First-principles data

crystal; symmetry; case; theory; remark; result
non-crystalline Ga2O3; -; "O atom (neighbours Ga at 1.83 Å (which has 4 O), Ga at 1.86 Å (4 O), Ga at 1.96 Å (6 O); 3.93 Å from the defect) at an O vacancy holding one H (charge -1; as H on metal; the missing O was bonded to 4 Ga; nearest metals Ga at 1.2 Å, Ga at 1.5 Å, Ga at 3.2 Å, Ga at 3.4 Å and Ga at 3.4 Å)"; r²SCAN; "such values missed their lab check; a learned potential made the glass; metals trap two of the electrons, and in HSE06 such forms are almost never as stable as charge +1"; "¹⁷O quadrupolar coupling constant C_Q 3.80 MHz; asymmetry ηQ of the quadrupole coupling tensor 0.59"
the gas-phase dissociative electron attachment e⁻ + SiF3Cl → SiF2Cl⁻ + F; -; -; ωB97M-V//ωB97X-D3(BJ); not checked against measurements; thermochemical threshold at 0 K 4.14 eV
amorphous Si2N2O slab bearing NH2 (1.7 nm⁻²), OH (3.4 nm⁻²) and NH (3.4 nm⁻²); -; reaction N-H* + Hf(NMe2)4 → N-Hf(NMe2)3* + HNMe2 (Hf(NMe2)4 = tetrakis(dimethylamido)hafnium), 1.18 nm² cell, gas at 10 Pa; transition-state theory on r2SCAN+rVV10; "this method missed its lab check on sticking probabilities; crowded by its periodic images; its edge-sharing tetrahedra may be unusually reactive; one patch of a glass that a learned potential made; the adsorbed molecule has a nearly broken bond; the saddle may be that of another motion; the slab has a lower form; with estimated vibrations"; "log10 of the pre-exponential factor for the reaction from the adsorbed state in s⁻¹ at 250 °C 11.3; base-10 logarithm of the unimolecular rate constant from the adsorbed state in s⁻¹ at 250 °C 6.4"
the gas-phase dissociative electron attachment e⁻ + W(CO)2(PH3) → W(CO)(PH3)⁻ + CO; -; -; CCSD(T)//ωB97X-D3(BJ); "not checked against measurements; some of this molecule's thresholds have a large triples correction"; thermochemical threshold at 0 K 1.35 eV
NH2 adsorbate on Rh(111) precovered with acetylacetonate (acac) at an areal density of 1.3 nm⁻²; -; 1.57 nm² cell, acac: acetylacetonate; rev-vdW-DF2; "this method missed its lab check on clean surfaces; the clean surface's cell may differ in width"; coverage-induced change in adsorption energy from the clean surface (positive if weaker) -0.02 eV
CH3NCCH2 adsorbed on the Al/Sc termination of Al3Sc(111); -; -; rev-vdW-DF2; -; "d_min(C–Sc), adsorbate C to surface Sc 2.30 Å; d_min(C–Al), adsorbate C to surface Al 2.04 Å; d_min(N–Al), adsorbate N to surface Al 1.93 Å; d_min(N–Sc), adsorbate N to surface Sc 2.37 Å; max. C-H bond length (adsorbate) 1.10 Å; length of the C–C bond in the adsorbed state 1.38 Å"
[Pt(NO3)(H2O)3]+ in aqueous media; -; "square planar, singlet, ligand bound by 1 O; ligand, in any protonation state: nitrate"; ωB97M-V/SMD//B3LYP-D4 with 12 explicit outer waters; -; combined IAO charge of all outer-sphere H2O molecules 0.46 e
ZnInGaO4 (zinc indium gallium oxide); R3m; silver substituting for gallium (Ag_{Ga}), with the pure elements as reservoirs; r2SCAN with HSE06 band edges; not checked against measurements; "defect formation energy at mid-gap 5.74 eV; stable charge state q at midgap EF 0.00 e"